DFT results

[DFT (r2SCAN)] hexagonal ScAgGa (P-6m2): Ag–Ga nearest-neighbor distance = 2.59 Å, Sc–Ag nearest-neighbor distance = 3.03 Å